DFT results

compound  symmetry  case  functional  remark  result
InGaZnO4  P2/m  Os on Ga's site, with its cations ordered, net spin 2 μB at charge +1 and 3 μB at charge 0  DFT-HSE06  a lower electronic state was found; from an extrapolated curve; such values missed their lab check  reorganisation energy λ for q = 0, starting at the q = +1 equilibrium geometry 1.10 eV; mean number of phonons emitted (Huang–Rhys factor) on relaxing in charge state 0 from the charge +1 geometry 32
initially bare (10-10)-oriented AlN after a surface uptake of 1.1 × 10¹⁴ HF/cm²  -  surface area of 0.93 nm² per cell  r2SCAN+rVV10  from a provisional projection  ICOHP(H-N), mean for added H bonded to 1 N -8.55 eV; ⟨ICOBI⟩(H–N), added H, CN_N = 1 0.86
gaseous dmap  -  name: 1-dimethylamino-2-propoxyl radical  ωB97M-V//ωB97X-D3(BJ)  -  AEA 1.80 eV
(111) SrTiO3/BaTiO3 perovskite SL  -  R3m symmetry, alternating blocks of 1 and 3 cation planes, mechanically free  r2SCAN+rVV10  not checked against measurements  greatest distance of any O atom from its ideal site 0.04 Å
bare W(110) versus amorphous Si3N4 with 4.3 NH2 and 4.3 NH per nm²  -  initial uptake of HfCl4 after the inhibitor CF3COOH (100 Pa; a layer with a one-molecule gap in each cell wherever it stays), precursor at 10 Pa  transition-state theory on rev-vdW-DF2//r2SCAN+rVV10 (no better than guessing on published processes)  this method missed its lab check on sticking probabilities; first steps on ideal surfaces, not a film's selectivity; one patch of a glass that a learned potential made; the slab has a lower form; this approach missed its lab check on selectivity; uptake on Si3N4 may be too high; uptake on W(110) is rough  decadic logarithm of the uptake rate ratio r(W(110))/r(Si3N4) at 150 °C 6.3
the reaction SiCl3I* → SiCl2I* + Cl* on Si-terminated hexagonal MoSi2(10-11)  -  -  r2SCAN+rVV10//rev-vdW-DF2  not checked against measurements; the surface itself rearranges  reaction energy with each species adsorbed separately -1.27 eV
reaction Sc(Me-amd)3* → Sc(Me-amd)2* + Me-amd* on Al/Sc-terminated Al3Sc(111)  -  Me-amd: N,N'-dimethylacetamidinate  harmonic transition-state theory on optB88-vdW//rev-vdW-DF2  the same calculation in rev-vdW-DF2 missed its lab check on barriers  log10 of the rate constant of the forward reaction in s⁻¹ at 200 °C 10.3; log10 of the rate constant of the forward reaction in s⁻¹ at 300 °C 10.6; log10 of the rate constant of the forward reaction in s⁻¹ at 400 °C 10.8; log10 of the reverse reaction rate per site in s⁻¹ at unit coverages and 300 °C 7.3; log10 of the probability of reaction per surface impingement from the gas at 300 °C 0.0
gas-phase dissociation BMe2(OtBu) → BMe(OtBu) + CH3  -  -  B2GP-PLYP-D3(BJ)//ωB97X-D3(BJ)  not checked against measurements  bond dissociation energy at 0 K 4.14 eV
pristine RuAl(110)  -  N atom (bonded to 2 C and Ti; N-C 1.43 to 1.44 Å, N-Ti 1.95 Å) of intact adsorbed Ti(NMe2)4, adsorption density 1.00 nm⁻²  r2SCAN+rVV10  -  height above the topmost non-hydrogen atom of the adsorbate-free surface 2.7 Å
amorphous SiO2 with 4.1 OH per nm²  -  reaction Mo(C6H6)2 → Mo(C6H6)* + C6H6, 1.45 nm² cell, gas at 10 Pa  transition-state theory on HSE06-D3(BJ)//r2SCAN+rVV10  r2SCAN+rVV10 missed its lab check on sticking probabilities; a lower path may exist; a structure isn't fully relaxed; one patch of a glass that a learned potential made; the adsorbed product is no minimum; the products lie above the transition state; the slab has a lower form; with estimated vibrations  base-10 logarithm of the per-site net rate in s⁻¹ at 150 °C, assuming no competing reactions -21.7; base-10 logarithm of the per-site net rate in s⁻¹ at 250 °C, assuming no competing reactions -16.9; base-10 logarithm of the per-site net rate in s⁻¹ at 350 °C, assuming no competing reactions -13.7; base-10 logarithm of the per-site net rate in s⁻¹ at 450 °C, assuming no competing reactions -11.4
wurtzite ZnO with Mg on 50% of the cation sites  -  stress-free, one quasi-random Zn24Mg24O48 cell, single domain  DFT-r2SCAN  not checked against measurements  piezoelectric stress constant e33 1.48 C/m²; piezoelectric stress constant e31 -0.64 C/m²; piezoelectric stress constant e15 -0.45 C/m²; e31,f -1.46 C/m²
CrB-type NbB  Cmcm  averaged over orientations, single crystal with fully diffuse surfaces  r2SCAN + spin-orbit coupling + a Boltzmann size-effect model  not checked against measurements; its bulk resistivity comes from a calculation that missed its lab check  line resistivity at 295 K (5 nm CD, aspect ratio 1) 39.9 micro-ohm cm; line resistivity at 295 K (10 nm CD, aspect ratio 1) 25.0 micro-ohm cm; line resistivity at 295 K (20 nm CD, aspect ratio 1) 17.4 micro-ohm cm; line resistivity at 295 K (50 nm CD, aspect ratio 1) 12.8 micro-ohm cm